DFT results

Crystal & Case & Method & Remark & Shift of the electron barrier (positive if the effective work function rises) [eV] \\
\hline
an O vacancy in a stack of amorphous SiO2 between W(110) electrodes with 1.8 more O per nm² & 3.8 Å from the electrode's outer plane at interface 2, in the amorphous SiO2, at a site bonded to 2 Si, 8.8×10¹³ per cm² & LAK & one site in one model; includes a wider rearrangement of the stack; only its sign was checked against measurements & -0.01 \\
a C vacancy in a stack of amorphous HfO2 between Ti3AlC(001) electrodes & 2.0 Å inside the electrode from interface 1, at a site bonded to 6 Ti, 7.2×10¹³ per cm² & DFT (PBEsol) & one site in one model; the oxide holds a little charge at the Fermi level; only its sign was checked against measurements & 0.00 \\
interstitial H in a stack of amorphous SiO2 between Pt(111) electrodes & 1.7 Å from the electrode's outer plane at interface 1, 9.9×10¹³ per cm² & r2SCAN meta-GGA & one site in one model; only its sign was checked against measurements & -0.02 \\
La on Si's site in a stack of amorphous SiO2 between Ru(0001) electrodes with 1.1 more O per nm² & 2.8 Å from the electrode's outer plane at interface 1, at a site bonded to 4 O, 10.5×10¹³ per cm² & LAK & one site in one model; includes another atom's leaving its site; only its sign was checked against measurements & 0.28 \\
V_O defect in a stack of a-Ta$_2$O$_5$ sandwiched between TiN(001) electrodes, with added O at an areal density of 5.2 nm⁻² & amorphous Ta$_2$O$_5$ region, 4.2 Å away from the last atomic plane of the electrode at interface 2, bonded to 2×Ta, 8.6×10¹³ cm⁻² & HSE06 hybrid DFT & one site in one model; only metastable here; only its sign was checked against measurements & 0.02 \\
V_O defect in a stack of a-HfO$_2$ sandwiched between TiN(111) electrodes, with added O at an areal density of 5.2 nm⁻² & interface 2, 1.6 Å from the electrode's outermost plane, site bonded to 3 Hf and 3 Ti, 8.6×10¹³ /cm² & HSE06 hybrid DFT & one site in one model; run without spin; only its sign was checked against measurements & -0.24 \\
O_i in an Pt(111)/a-Al$_2$O$_3$/Pt(111) stack & 1.2 Å from the outermost electrode layer at interface 1, areal density 9.9×10¹³ cm⁻² & DFT (PBEsol) & one site in one model; only its sign was checked against measurements & 0.06 \\
interstitial N in a stack of amorphous HfO$_2$ between TaN(001) electrodes with 4.8 extra O per nm² & 1.6 Å from the outermost electrode layer at interface 1, areal density 8.0×10¹³ cm⁻² & LAK & one site in one model; another form of the defect shifts it differently; only its sign was checked against measurements & 0.07 \\
N_O point defect in a-Al$_2$O$_3$ sandwiched by Ru(0001) contacts & interface 1, 1.4 Å from the electrode's outermost plane, site bonded to 2 Al and 1 Ru, 10.5×10¹³ /cm² & DFT (PBEsol) & one site in one model; the defect moves or rebonds away from this site; only its sign was checked against measurements & -0.19 \\
O site occupied by N in a stack of amorphous Al$_2$O$_3$ between two Mo(110) contacts with an extra 6.2 O per nm² & interface 1, 1.0 Å from the electrode's outermost plane, site bonded to 1 Al and 3 Mo, 8.9×10¹³ /cm² & LAK & one site in one model; the defect moves or rebonds away from this site; includes a wider rearrangement of the stack; only its sign was checked against measurements & 0.11 \\
N_O in orthorhombic Hf$_{0.5}$Zr$_{0.5}$O$_2$ between TiN(111) electrodes with 5.6 extra O per nm² & interface 2, 1.3 Å from the electrode's outermost plane, site bonded to 3 Ti and 1 Zr, 6.3×10¹³ /cm² & LAK & one site in one model; the oxide holds a little charge at the Fermi level; only its sign was checked against measurements & 0.07 \\
interstitial O in a stack of monoclinic ZrO$_2$(010) between TiN(001) electrodes with 5.5 extra O per nm² & 1.8 Å from the outermost electrode layer at interface 2, areal density 9.2×10¹³ cm⁻² & r2SCAN meta-GGA & one site in one model; the defect moves or rebonds away from this site; includes a wider rearrangement of the stack; only its sign was checked against measurements & 0.06 \\